First-principles data

Crystal, Case, Functional, Remark, Φ (with adsorbate) [eV]
"p(2×2)-O/Ir(111) (0.25 ML, fcc hollow)", "reacted B2H6 (split into B2H4 (on Ir and O) and 2 × H (on Ir)), adsorbate coverage of 0.98 per nm²", r²SCAN on r²SCAN+rVV10 geometries, other products may be lower, 6.01
bare Ru(0001) surface, "adsorbed product of the step NMe2* → MeN=CH2* + H* (earlier: NMe2 is adsorbed alone), adsorbate coverage of 0.99 per nm²", r²SCAN on r²SCAN+rVV10 geometries, the product may have lower forms, 4.47
bare Rh(111) surface, "intact adsorbed AlMeCl2, adsorbate coverage of 1.01 per nm²", r²SCAN on r²SCAN+rVV10 geometries, -, 5.36
bare C54-TiSi2(001), "intact adsorbed HfI4, coverage 0.64 per nm²", r²SCAN on r²SCAN+rVV10 geometries, "the thin slab distorts; the surface is metastable, as it has a lower form", 4.15
clean TiN(100) surface, "intact adsorbed CO2, adsorbate coverage of 0.86 per nm²", r²SCAN on r²SCAN+rVV10 geometries, -, 3.55
"O-covered Mo(110) (0.50 ML, threefold sites, 2×1)", "intact adsorbed HfF4, adsorbate coverage of 0.89 per nm²", r²SCAN on r²SCAN+rVV10 geometries, -, 5.71
bare Cu(111) surface, "intact adsorbed MeSO3H, adsorbate coverage of 1.14 per nm²", r²SCAN on r²SCAN+rVV10 geometries, -, 4.92
bare RuAl(110), "intact adsorbed MgCp2, coverage 1.00 per nm²", r²SCAN on r²SCAN+rVV10 geometries, "partly dissociated, with a bond stretched by over 18%; at best metastable, as a reacted form is lower", 3.79
distorted form of the adsorbate-free c-TaN(100) surface, "intact adsorbed SiMe3(NHSiMe3), adsorbate coverage of 0.65 per nm²", r²SCAN on r²SCAN+rVV10 geometries, "the thin slab distorts; the surface is metastable, as it has a lower form; at best metastable, as a reacted form is lower", 2.41
bare Al(111) surface, "intact adsorbed NH2, adsorbate coverage of 0.91 per nm²", r²SCAN on r²SCAN+rVV10 geometries, -, 3.69
clean NiAl(110) surface, "intact adsorbed Cr(CO)6, adsorbate coverage of 1.08 per nm²", r²SCAN on r²SCAN+rVV10 geometries, "at best metastable, as a reacted form is lower", 4.94
"bare NiSi(010), in the setting Pnma, whose b is the shortest axis", "reacted AlMe3 (split into C2H6Al (on Ni and Si) and CH3 (on Si)), coverage 0.89 per nm²", r²SCAN on r²SCAN+rVV10 geometries, "the thin slab distorts; the surface is metastable, as it has a lower form; other products may be lower", 4.56